First-principles data

GaP (F4̄3m), silicon on the phosphorus sublattice at the P core of an undissociated 60° perfect dislocation, Burgers vector 1/2⟨110⟩, line along ⟨110⟩, glide plane (111), core structure: glide set, with a 5/7 ring and a single period, one defect per 15.4 Å of line; HSE06 on r²SCAN geometries (remark: not checked against measurements); most stable charge state at the dislocation core with the Fermi level at mid-gap: 1 e; thermodynamically stable defect charge state in bulk, midgap Fermi level: -1 e; bulk defect level (0/-1) above Ev: 0.14 eV
a-InGaZnO (In:Ga:Zn = 4:1:1), O atom (bonded to 3 In and 1 Ga; 3.56 Å from the defect) at interstitial H (charge +1; as a hydroxyl; nearest metals In at 2.5 Å, In at 2.5 Å, In at 2.8 Å, In at 3.0 Å and In at 3.3 Å); LAK on r²SCAN geometries (remark: such values missed their lab check; a learned potential made the glass); electric quadrupole coupling constant C_Q of the O-17 nucleus: -2.71 MHz
a-Ga-Zn-O (cation ratio Ga:Zn = 1:1), O atom (neighbours Ga at 1.88 Å (which has 4 O), Zn at 1.93 Å (4 O), Ga at 1.96 Å (5 O)), defect-free, quenched sample 1, 1 eV broadening, energy scale calibrated to ZnO's measured peak; r²SCAN with half a core hole (remark: such values missed their lab check; a learned potential made the glass); O K-edge NEXAFS peak position (5th of 5): 546.6 eV
[Ag(C₂H₄NO₂)(OH)]⁻(aq), linear, singlet, ligand bound by 1 amine N; ligand, in any protonation state: glycinate; B3LYP-D4/C-PCM with no outer waters; bond distance between the silver centre and the ligand's amine N atom: 2.142 Å; Ag–O distance to the hydroxido ligand: 2.077 Å
β-phase Si₃N₄ (101̄0) surface with areal densities of 4.5 NH₂/nm² and 4.5 NH/nm², band of the wag of NH2 bonded to Si (the higher in wavenumber of 2 such; one mode per cell) at the reacting site after the step N-H* + HfCl4 → N-HfCl3* + HCl, 1.3 nm² cell; r²SCAN+rVV10 (remark: not checked against measurements; the product may have lower forms); infrared intensity per cell for polarization perpendicular to the surface: 37 km/mol
surface reaction SiCHCH₂* → CH₂CH* + Si* over η2-CuAl(001) (Al/Cu termination, b < c < a setting); rev-vdW-DF2 (remark: not checked against measurements); ΔE_rxn (species adsorbed separately): -0.23 eV
the reaction Ir(cyclo[CCH2CH2CHCHCH2CH2CH])(EtCp)* → Ir(EtCp)* + cyclo[CCH2CH2CHCHCH2CH2CH]* on Ir(111); harmonic transition-state theory on optB88-vdW//rev-vdW-DF2 (remark: the same calculation in rev-vdW-DF2 missed its lab check on barriers; an adsorbate's ring lies on the surface, and has nearly left its metal; no saddle was found on the path); decadic logarithm of the forward rate coefficient in s⁻¹ at 200 °C: 0.7; decadic logarithm of the forward rate coefficient in s⁻¹ at 300 °C: 3.1; decadic logarithm of the forward rate coefficient in s⁻¹ at 400 °C: 4.9
diamond(100)-(2×1), with one H on each dimer atom, after replacing 15.8 H per nm² by F, removal of one surface atom as CF(g), 1.01 nm² cell; HSE06//r²SCAN+rVV10 (remark: not checked against measurements; an upper bound); E_removal (easiest site found, any ligands from the surface): 8.81 eV